CuInSn2S4 (P21/c), no spin / r2SCAN+rVV10 / V/N: 23.0 Å^3/atom